Zn2AgMgSr [#44] was studied in DFT (r2SCAN), where its Fermi-level DOS projected onto Sr 4d orbitals (per eV per Sr atom) equals 0.97, its Fermi-level DOS projected onto Ag 4d orbitals (per eV per Ag atom) equals 0.034 and its Fermi-level DOS projected onto Zn 3d orbitals (per eV per Zn atom) equals 0.006.
Within hybrid DFT (HSE06), Al2MgCa2Si3O12 [#2] is found to have a computed smallest direct band-gap energy Eg,dir of 6.92 eV and a computed E_gap with SO coupling of 6.91 eV.
BaMgCrF7 [P21/c] was studied in r2SCAN+U, where its bulk modulus equals 64 GPa.
Al2Ni4Y2Ca [#12] was studied in DFT (r2SCAN), where its width of the energy range where the principal components of Re ε differ in sign equals 0.00 eV and its interband ε2 averaged over 800–2500 nm equals 38.
AuTi4Si4 [#12] was studied in DFT (r2SCAN), where its colour parameter L* equals 76, its a* equals 0.00, its CIE 1976 b* coordinate equals 7 and its chroma C* equals 7.
Within DFT (r2SCAN), Be2Re [#194] is found to have a bulk modulus of 255 GPa.
Bi2In2Sr2As [#12] was studied in r2SCAN+rVV10, where its C44 equals 22.7 GPa, its C55 equals 20.9 GPa, its C66 equals 7.7 GPa, its C15 equals 13.9 GPa, its C25 equals -6.8 GPa and its C35 equals -5.8 GPa.
Within DFT (r2SCAN), TiCe3Na3S8 [#166] is found to have a formation energy of -1.94 eV per atom.
Ga4Ir4Ba3 [#217] was studied in DFT (r2SCAN), where its volume-specific absorption cross-section σ_abs/V of a small sphere in H₂O (400–700 nm) equals 19 μm²/μm³ and its volume-specific absorption cross-section σ_abs/V of a small sphere in H₂O (700–1350 nm) equals 7.9 μm²/μm³.
Within r2SCAN+rVV10, Pt2Ba3As4 [#12] is found to have a C44 of 24.3 GPa, a C55 of 37.0 GPa, a C66 of 35.8 GPa, a C15 of 0.2 GPa, a C25 of -19.5 GPa and a C35 of -11.3 GPa.
Within DFT (r2SCAN), La2CaF8 [#12] is found to have a bulk modulus of 88 GPa.
NiCo3Ti2 [#166] was studied in DFT (r2SCAN), where its volume per atom equals 12.5 Å3/atom.
CeAg2CsCl6 [#148] was studied in r2SCAN+U, where its volume per atom equals 34.7 Å3/atom.
C12H8CuN6O7 [#15] was studied in r2SCAN+rVV10, where its N 2p electron count per atom (filled states) equals 2.9, its band center ε_2p − E_VBM of occupied N states equals -5.64 eV, its H 1s electron count per atom (filled states) equals 0.7 and its band center ε_1s − E_VBM of occupied H states equals -6.18 eV.
Within r2SCAN+rVV10, Rb4BiPu3Se8 [R-3m] is found to have a conduction-band effective mass parallel to the ab plane of 14 m0.
Ni6La6P17 [#217] was studied in DFT (r2SCAN), where its R at λ = 450 nm equals 44 %, its R at λ = 550 nm equals 50 %, its R at λ = 633 nm equals 46 % and its R at λ = 650 nm equals 45 %.
AcFrPo2 [#166] was studied in r2SCAN+rVV10, where its E(VB) − E(VB−1) equals 0.00 eV.
Within DFT (r2SCAN), BaIn2Sn [P21/m] is found to have a volume-specific absorption cross-section σ_abs/V of a small sphere in H₂O (400–700 nm) of 14 μm²/μm³ and a volume-specific absorption cross-section σ_abs/V of a small sphere in H₂O (700–1350 nm) of 5.2 μm²/μm³.
Al4CuPd3 [#123] was studied in DFT (r2SCAN), where its EFG tensor eigenvalue Vzz for Cu equals -1.74 ×10²¹ V/m², its Cu quadrupolar asymmetry parameter ηQ equals 0.00, its unsigned quadrupole coupling constant (QCC) of Cu equals 9.25 MHz and its Cu NQR frequency ν_NQR (highest line) equals 4.63 MHz.
C2H14Cl2CuN10O14 [#2] was studied in r2SCAN+rVV10 shifted to the HSE06 gap, where its refractive index n for 589 nm light polarised at 35° to the c axis equals 1.49, its refractive index at 589 nm nearly normal to the ac plane equals 1.73 and its RI at 589 nm (vibration direction 51° from a) equals 1.73.
GaZnRhSc [#216] was studied in DFT (r2SCAN), where its G equals 37.3 GPa, its modulus of elasticity equals 103 GPa, its transverse contraction ratio equals 0.38, its density ρ equals 7.76 g cm⁻³, its K equals 139 GPa and its universal elastic anisotropy index equals 21.
Within DFT (r2SCAN), Sn2Pd2Mg [#59] is found to have a density of electronic states at εF of 0.29 per eV per atom.
C16H19CrS2 [#2] was studied in r2SCAN+rVV10, where its Cr 3d electron count per atom (filled states) equals 4.7, its band center ε_3d − E_VBM of occupied Cr states equals -1.74 eV, its C 2p electron count per atom (filled states) equals 3.2, its H 1s electron count per atom (filled states) equals 0.7, its band center ε_1s − E_VBM of occupied H states equals -5.82 eV and its S 3p electron count per atom (filled states) equals 4.4.
Within DFT (r2SCAN), Ni15MnSb4 [#123] is found to have a Mn 3d electron count per atom (filled states) of 5.6, an occupied Mn 3d band centre relative to EF of -2.81 eV, a Ni 3d electron count per atom (filled states) of 8.9, an occupied Ni 3d band centre relative to EF of -2.11 eV, a Sb 5s electron count per atom (filled states) of 1.6 and an occupied Sb 5s band centre relative to EF of -11.11 eV.
FeCo5 [C2/m] was studied in DFT (r2SCAN), where its density of electronic states at εF equals 0.75 per eV per atom.
Within DFT (r2SCAN), MgIr2O6 [P321] is found to have a density of electronic states at εF of 0.47 per eV per atom.
Within DFT (r2SCAN), NbHfC2 [#123] is found to have a plasma frequency of 6.17 eV, an rms band velocity at the Fermi level of 7.73 ×10⁵ m/s, a product of resistivity and mean free path of 10.2 ×10⁻¹⁶ Ω m², an ωp,min of 5.91 eV, a maximum plasma frequency of 6.67 eV and a ρλ product along the best axis of 8.95 ×10⁻¹⁶ Ω m².
Within r2SCAN+U shifted to the HSE06 gap, WYO4 [#5] is found to have a refractive index for 589 nm light polarised parallel to the b-axis of 2.19, a RI at 589 nm (vibration direction 51° from a) of 2.19 and a refractive index n for 589 nm light polarised at 11° to the c axis of 2.33.
Within r2SCAN+rVV10 shifted to the HSE06 gap, RbBiBeS3 [P21/m] is found to have a long-wavelength index of refraction of 2.40, an electronic contribution to the dielectric constant of 5.74, a refractive index n (λ = 589 nm) of 2.57, a birefringence Δn at long wavelengths of 0.274, a birefringence at a wavelength of 589 nm of 0.359 and a V-number of 10.
Rh4MgLa2P3 [#115] was studied in DFT (r2SCAN), where its formation energy equals -1.11 eV per atom.
Experimentally, CoSbS (Pbca) has a band gap of 0.69 eV (undoped, from high-temperature resistivity, Arrhenius fit of resistivity). Experimentally, CoSbS (pararammelsbergite type, Pbca) has a band gap of 0.5 eV (thermal gap, from data above 600 K, resistivity vs temperature). Within hybrid DFT (HSE06), costibite cobalt antimony sulfide [#31] is found to have a computed smallest direct band-gap energy Eg,dir of 1.13 eV, a computed E_gap with SO coupling of 0.57 eV and a computed lowest direct bandgap including spin-orbit interaction of 1.14 eV.
Zn2AcSr [#225] was studied in DFT (r2SCAN), where its interband ε2 at 3 eV equals 5.5 and its interband ε2 at 5 eV equals 3.3.